DFT results

DFT (LDA) gives a 2D sheet of orthorhombic WMoSeTe3 (Pmn2_1, orthorhombic) (N = 2 layers) (remark: doubtful) an ionization potential (IP) of 5.30 eV.
DFT-PBEsol predicts that tetragonal Rh2Co12NiPt (I4/mmm, tetragonal) has a DOS near EF (about ±0.4 eV) of 1.264 states/eV per atom, a spin polarisation in the vicinity of the Fermi level of -43.23 %, a largest on-site spin moment of 1.661 Bohr magnetons and a ΔE_mix vs. P4/mmm RhCo6Pt and P4/mmm RhCo6Ni of 3.029 meV/atom.
WC gives a neutral P-on-Pd antisite (10-fold site) in Y2Pd6P3 (P31m) (33-atom cell) a DOS near EF (about ±0.4 eV) of 0.419 states/eV per atom.
PET-OMat-S+D3(BJ) (machine-learned potential) gives a neutral N vacancy (next to 1 Al, 1 Ga and 2 In) in monoclinic In3Ga2AlN6 (P2, monoclinic) (24 atoms per supercell, pure elements as reference) a defect formation enthalpy ΔHf of 2.25 eV.
HISS predicts that a 2D sheet of orthorhombic AgHS (Aem2, orthorhombic) (N = 2 layers) has an ionization potential (IP) of 6.30 eV.
DFT-r2SCAN gives substitutional W on the Cu site in stannite Cu2CdSiTe4 (I-42m, tetragonal) (with 10% tungsten) a cell parameter a of 6.159 Å, a c of 11.99 Å, an average bond length at the dopant site (4 nearest neighbors) of 2.601 Å and a volumetric strain based on volume per atom of 1.529 %.
optB88-vdW gives a (1 0 0)-oriented surface of tetragonal Au4InSnSb2 (I4/mmm, tetragonal) (11.3 Å thick layer) a WF of 4.77 eV.
DFT-PBEsol predicts that YAgS2 (P2/m) has an average volume per atom of 22.3 Å³/atom.